When Ni3Co5Ge5Si3 (space group Pm, #6) is calculated with DFT (PBE), the DOS near EF (about ±0.4 eV) is 0.465 states/eV per atom.

When ordered MoS0.25Te1.75 (space group Pm, #6) is calculated with vdW-DF-cx, the DOS near EF (about ±0.4 eV) is 0.359 states/eV per atom.

When substitutional gallium on the aluminum site in Heusler AlRu2Ti (1-in-8 replacement) is calculated with DFT (LDA) (remark: doubtful), the DOS near EF (about ±0.4 eV) is 0.711 states/eV per atom.

We ran DFT (PBEsol) on dhcp Al (remark: doubtful) and found that its DOS near EF (about ±0.4 eV) is 0.444 states/eV per atom.